crystal	space group	system	method	remark	strain normal to the (110) plane [%]
CuNa3O3	P42/mnm	(110) in-plane biaxial strain of -1.5%	GGA-PBEsol	-	0.868
AgIn	P4/mmm	+2% biaxial strain in the (110) plane	r²SCAN	-	-2.208
HfNbO6Pb2	P4/mmm	(110) in-plane biaxial strain of +1.2%	GGA-PBEsol	-	-0.739
ordered CdS0.5Se0.5	P-4m2	(110) in-plane biaxial strain of -1.5%	GGA-PBE	-	2.073
CZTS	I-42m	(110) in-plane biaxial strain of +2.25%	GGA-PBEsol	-	-1.737
ordered Sn0.5Si0.5C	P-4m2	(110) in-plane biaxial strain of +1.5%	GGA-PBEsol	-	-1.264
C2In2Mn3Re3	P4mm	(110) in-plane biaxial strain of +0.5%	GGA-PBEsol	not the ground state	-0.477
Br3Cl3Cs2Sn2	P4mm	(110) in-plane biaxial strain of +0.8%	GGA-PBEsol	-	-0.705
BaHf2O6Sr	P4/mmm	(110) in-plane biaxial strain of +1.6%	GGA-PBEsol	-	-1.224
Hf2N5NbZr2	I4/mmm	(110) in-plane biaxial strain of -1%	GGA-PBE	-	0.360
AuFePd6	P4/mmm	(110) in-plane biaxial strain of +0.5%	GGA-PBE	-	-0.445
SrHfO3	P4/mbm	-4.5% biaxial strain in the (110) plane	GGA-PBEsol	-	2.689
NaW7	P-4m2	(110) in-plane biaxial strain of +3%	GGA-PBE	-	-3.123
YNi2B2C	I4/mmm	+3% biaxial strain in the (110) plane	GGA-PBEsol	-	-1.618
thallium tetrafluoroaluminate	I4/mcm	(110) in-plane biaxial strain of -0.75%	GGA-PBEsol	-	0.143
ordered Mg0.2Zn0.8O	I-4m2	(110) in-plane biaxial strain of +3%	GGA-PBEsol	-	-4.791